DFT results

compound & symmetry & system & functional & electron effective mass [m0] \\
\hline
C3H9ClPb & P21/m & at a pressure of 4 GPa & optB88-vdW & 0.75 \\